Within transition-state theory on r2SCAN+rVV10, the etch step (*O)3Si(OH) + HF(g) + NH3(g) → (*O)3SiF + H2O(g) + NH3(g) (HF replacing OH, with NH3 as the proton's relay) on a-SiO<sub>2</sub> with 4.1 OH/nm² (at a site where one Si atom starts bonded to O at 1.60, O at 1.63, O at 1.64, O at 1.64 Å, 1.45 nm² cell) (remark: this method missed its lab check on barriers; a higher saddle may lie on the way; one patch of a glass that a learned potential made; one site of one small amorphous model; the products lie above the transition state; the surface is metastable, as it has a lower form) is found to have a log10 of the rate constant of crossing the barrier in s⁻¹ (from the adsorbed state, 25 °C) of -2.6, a log10 of the rate constant of crossing the barrier in s⁻¹ (from the adsorbed state, 250 °C) of 3.9 and a log10 of the rate constant of crossing the barrier in s⁻¹ (from the adsorbed state, 600 °C) of 7.4.
The reaction BH2* → BH* + H* (decomposition of an adsorbed fragment; the group's H moves to a surface Si atom that is three or more bonds from its site, and its B atom bonds to a surface Si atom that is two bonds from its site) at neighbouring atoms of two dimers in one row (Si-BH2 and Si-H) on Si(001) 2×1 surface without co-adsorbates (2.36 nm² cell) was studied in transition-state theory on r2SCAN+rVV10 (remark: this method missed its lab check on barriers; a state with two lone dangling bonds may have a lower, spin-polarized form; the reference surface isn't in its lowest form; the surface rearranged as it relaxed), where its log10 of the rate constant of crossing the barrier in s⁻¹ (400 °C) equals 3.5, its log10 of the rate constant of crossing the barrier in s⁻¹ (600 °C) equals 5.7, its log10 of the rate constant of crossing the barrier in s⁻¹ (800 °C) equals 7.1 and its log10 of the rate constant of crossing the barrier in s⁻¹ (1000 °C) equals 8.1.
Within transition-state theory on RPBE//r2SCAN+rVV10, the reaction Cl* + H* → HCl(g) (recombinative desorption) at two neighbouring top atoms (Ge-Cl and Ge-H) on H-covered Si(111) surface, apart from the reacting sites (1.15 nm² cell) (remark: r2SCAN+rVV10 missed its lab check on barriers; a state with two lone dangling bonds may have a lower, spin-polarized form; the products lie above the transition state; the saddle may be that of another motion) is found to have a log10 of the rate constant of crossing the barrier in s⁻¹ (400 °C) of 0.1, a log10 of the rate constant of crossing the barrier in s⁻¹ (600 °C) of 3.4, a log10 of the rate constant of crossing the barrier in s⁻¹ (800 °C) of 5.5 and a log10 of the rate constant of crossing the barrier in s⁻¹ (1000 °C) of 6.9.